Computed values

1. low-density amorphous InGaZnO₄ (4.75 g/cm³), O atom (bonded to 1 In and 2 Ga at 1.81 to 2.21 Å), defect-free, quenched sample 1: HSE06 on r²SCAN geometries (remark: such values missed their lab check; a learned potential made the glass) ¹⁷O QCC (C_Q) 5.29 MHz